Calculated properties

According to DFT-HSE06, N on O's site next to a vacancy of Al in θ-Al2O3 (C2/m) (charge 0, spin 1, on the Al site with 4 O at a mean 1.77 Å and the O site with 3 Al at a mean 1.83 Å, about Cs symmetry, nucleus: O with 3 Al at 1.76 to 1.89 Å, 2.35 Å from the atom with the most spin, mean of 2 alike) has a net p spin on the atom (in its PAW sphere) of 0.045 electrons.

According to HSE06+D3(BJ), a V_O+NH defect near the interface of a-SiO₂ on single-layer MoS₂ (within non-crystalline SiO₂, 1.8 Å from interface no. 1) (remark: one site in one model; includes a wider rearrangement of the stack; not checked against measurements) has a binding energy (positive if bound) relative to a free NH radical (Fermi level at the VBM of monolayer MoS2) of 5.92 eV.